Computed values

CsNa2CuO2 (I4/mmm)
functional: DFT-PBEsol
bulk modulus: 40 GPa

Cd2Zn5S5Te2 (R3m)
functional: DFT-PBEsol
bulk modulus: 62 GPa

Nb6CN2 (P-31m)
functional: MACE-MPA-0 (machine-learned potential)
bulk modulus: 254 GPa

MgSc3N (Pm-3m)
functional: DFT-PBEsol
bulk modulus: 96 GPa

NbW5Mo2 (I4/mmm)
functional: DFT-PBEsol
bulk modulus: 294 GPa

LaLuCN2O2 (P3m1)
functional: DFT-PBEsol
bulk modulus: 120 GPa

SrEuCu2As2 (P-3m1)
functional: PET-OMat-S (machine-learned potential)
bulk modulus: 59 GPa

ReOs7 (P-6m2)
functional: DFT-r2SCAN
bulk modulus: 433 GPa

Rb5CuSb2 (R-3m)
functional: DFT-PBEsol
bulk modulus: 15 GPa

Cd2HgZn2Se5 (R3m)
functional: Stillinger-Weber (force field)
bulk modulus: 58 GPa

SrMg5Bi4 (P-3m1)
functional: PET-OMAD-S (machine-learned potential)
bulk modulus: 36 GPa

BaLaNi2P2 (P-3m1)
functional: DFT-PBEsol
bulk modulus: 94 GPa

Zn5AgSi (P4/mmm)
functional: DFT-HSE06
bulk modulus: 77 GPa

MgHfPtPd (F-43m)
functional: SevenNet-l3i5 (machine-learned potential)
bulk modulus: 145 GPa

HgZnSeTe (Cc)
functional: DFT-r2SCAN
bulk modulus: 50 GPa

Sc2SbTe (R-3m)
functional: DFT-HSE06
bulk modulus: 69 GPa

Cd2HgS2Te (P3m1)
functional: BEEF-vdW
bulk modulus: 40 GPa

MgIr2In (Fm-3m)
functional: PET-OMAD-S (machine-learned potential)
bulk modulus: 175 GPa

CaMg3H4N4 (P2)
functional: SOGGA
bulk modulus: 68 GPa

Ca2NBr (R3m)
functional: PET-OMat-S (machine-learned potential)
bulk modulus: 53 GPa

K2CdThS4 (P2/m)
functional: PET-MAD-S 1.6+D3(BJ) (machine-learned potential)
bulk modulus: 46 GPa

ordered MgSe0.5Te0.5 (R-3m)
functional: DFT-HSE06
bulk modulus: 58 GPa

Y3InO (Pm-3m)
functional: DFT-PBEsol
bulk modulus: 90 GPa

ordered Ge0.75Sn0.25O2 (C2/m)
functional: DFT-r2SCAN
bulk modulus: 238 GPa